Calculated properties

- HfTi₂Zn₃ (#123): SOGGA11 atomic volume 17.2 Å³ per atom
- La₂Pd₄Al₃Si (#115): PET-MAD-S 1.6 (machine-learned potential) atomic volume 19.3 Å³ per atom
- MoFeIr₂ (#123), +1.2% uniaxial deformation along [001]: r2SCAN meta-GGA atomic volume 13.6 Å³ per atom
- CuSnPAs (#24): DFT (PBEsol) atomic volume 22.0 Å³ per atom